Calculated properties

- gaseous SiClBr3, name: tribromochlorosilane: CCSD(T)//ωB97X-D3(BJ) vertical ionisation energy (VIE) 10.87 eV, adiabatic IE 10.47 eV
- m-HfO2, fluorine–vacancy defect pair (F(O)–V(O)), charge -2, spin 1/2, on the O site with 4 Hf at a mean 2.20 Å and the O site with 3 Hf at a mean 2.08 Å, about C1 symmetry, nucleus: F with 3 Hf at 2.11 to 2.25 Å, part of the defect, 3.77 Å from the atom with the most spin: HSE06 atomic spin population (Voronoi partitioning) 0.000 electrons
- amorphous In-Zn-O with In:Zn = 1:1, Zn atom (bonded to 4 O; 3.43 Å from the defect) at interstitial H (charge -1; as a hydroxyl; nearest metals Zn at 2.4 Å, Zn at 2.4 Å, Zn at 2.5 Å, In at 2.7 Å and In at 3.0 Å): r2SCAN (remark: such values missed their lab check; a learned potential made the glass; it may ionize in a larger cell; metals trap two of the electrons, and in HSE06 such forms are almost never as stable as charge +1) ⁶⁷Zn C_Q 31.3 MHz, quadrupole asymmetry parameter η 0.82
- Pca21-phase ZrO2 doped with 6.25% Al and 6.25% Y (cation-site basis) and containing 3.12% compensating O vacancies (O-site basis), σ = 0, Zr28Al2Y2O62 SQS (one configuration), monodomain, direction 1 = longest axis, direction 3 = +P defined from the fluorite structure: r2SCAN+rVV10 (remark: not checked against measurements; a more distorted form of the stress-free polar phase is lower) elastic constant C44 73 GPa, elastic constant C55 55 GPa, elastic constant C66 98 GPa
- bare AlN (10-10) substrate, N atom (bonded to 2 C, and to Al of the surface) of intact adsorbed pyridine, adsorption density 1.08 nm⁻²: PBEsol ΔSCF on r2SCAN+rVV10 geometries (remark: its lab check passed, but had no case like this; less sure, as electrons probably drifted into a level that the hole pulls down) BE(N 1s) relative to E_vac of the surface prior to adsorption (single-line experimental calibration) 405.45 eV, XPS chemical shift of N 1s from the substrate component 4.10 eV
- the reaction CH3OH* → CH3O* + H* on Ir(111): optB88-vdW//rev-vdW-DF2 (remark: not checked against measurements) reaction energy E_rxn, non-interacting separate adsorbates 0.17 eV
- VCl4 on hydroxylated α-cristobalite SiO2(101) with 4.9 Q3 silanols per nm², intact molecule, surface coverage 0.61 nm^-2: HSE06-D3//r2SCAN+rVV10 (remark: the same calculation in r2SCAN+rVV10 missed its lab check) adsorption energy (negative if bound) -0.72 eV
- beta-Si3N4 [P63/m], vacancy of N next to a vacancy of Si, charge -3, on the N site with 3 Si at 1.73 Å: r2SCAN (remark: such values missed their lab check) N 1s initial-state CLS (binding-energy scale, perfect-crystal reference) of one atom at a distance of 3.6 Å from the defect centre -1.24 eV
- monoclinic ZrO2(-111), hydroxylated (4.5 bridging OH per nm²), bis(ethylcyclopentadienyl)ruthenium adsorbed on a full inhibitor layer of bis(dimethylamino)dimethylsilane (bound by SiMe2(NMe2)2 + H* → SiC4H12N* + C2H7N; 2.3 per nm²), less one molecule per cell,, supercell area 1.33 nm², p_gas = 10 Pa: transition-state theory on rev-vdW-DF2//r2SCAN+rVV10 (remark: not checked against measurements; with estimated vibrations) log10(equilibrium coverage) of the molecularly adsorbed species at 250 °C, as a fraction of sites and with reactions neglected -5.6
- Mo(110), with half a layer of O in threefold hollows (2×1), etch step *Mo + *OH + HCl(g) → *Mo-Cl + H2O(g) (HCl turning OH into H2O; once the site has reacted with 1 HCl), 1.12 nm² cell: r2SCAN+rVV10 new molybdenum–chlorine bond length in the product 2.47 Å
- gaseous GaMe2(O2CH), name: (formato)dimethylgallium: binary-encounter-Bethe (BEB) theory on Hartree-Fock orbitals with an ωB97M-V threshold (remark: not checked against measurements) electron-impact ionization rate constant (Maxwellian EEDF, Te = 2 eV) 1.7e-16 m³/s, electron-impact ionization rate constant (Maxwellian EEDF, Te = 3 eV) 1.6e-15 m³/s, electron-impact ionization rate constant (Maxwellian EEDF, Te = 5 eV) 1.3e-14 m³/s, electron-impact ionization rate constant (Maxwellian EEDF, Te = 10 eV) 7.5e-14 m³/s
- 2Ga+1Al-backed N dangling-bond trap near Si3N4 on polar-face Al0.25Ga0.75N, 0.9 Å into the Al0.25Ga0.75N from interface 2, the N face, (000-1), of Al0.25Ga0.75N against Si3N4, total charge 0, reaction: N• + H2 → N-H + H: r2SCAN+rVV10 (remark: one path at one site in one model; the released atom ends up bonded, not free; not checked against measurements) barrier for the forward reaction 0.25 eV, reverse reaction barrier 0.82 eV, energy change of the reaction (products minus reactants) -0.58 eV
- unsupported monoclinic θ-Al2O3(-201) film (C2/m, 2 cation layers), Miller indices referred to a 11.8 × 2.9 × 5.6 Å cell, clean surface: r2SCAN+rVV10 (remark: not checked against measurements; the film left that phase as it relaxed, and what it became depends on the search) mean cation–anion bond length in cation layer 1 (numbered from the higher-vacuum-level side) 1.808 Å, mean cation–anion bond length in cation layer 2 (numbered from the higher-vacuum-level side) 1.828 Å
- intermediate of the gas-phase ligand exchange TiCpCl3 + AlH3 → TiHCpCl2 + AlH2Cl, singlet, with both the reactant and the product bonds: ωB97M-V//ωB97X-D3(BJ) (remark: not checked against measurements) relative enthalpy at 298 K (vs. separated reactants) -89.1 kJ/mol
- SiI3N(CH3)2 adsorbed on Si-terminated ZrSi2(021) (axes c < a < b): optB88-vdW//rev-vdW-DF2 (remark: the same calculation in rev-vdW-DF2 missed its lab check; some starts fell apart, so it may be short-lived) adsorption energy E_ads (negative = bound) -1.14 eV, formation energy w.r.t. CH4(g), NH3(g), SiH4(g), HI(g) and H2(g) -1.90 eV
- interstitial Cu solute atom in hydrogen-containing amorphous silicon nitride (SiN:H, 20% H), charge: +1, configurational average over supercells: PBEsol on r2SCAN geometries (remark: not checked against measurements; the glass is a bond-switching model; the guest binds to a flaw of the glass in some cells) barrier for 10 Å migration out of its deepest site 1.37 eV